Simulation summary

layered LiNbO$_2$, bromine substituting for oxygen, 1 in 16; DFT (r2SCAN) (remark: doubtful); substitutional energy: 6.04 eV
γ-MoC (P-6m2), Zr substituting for Mo, 1 in 18; DFT-PBEsol; substitutional energy: 0.85 eV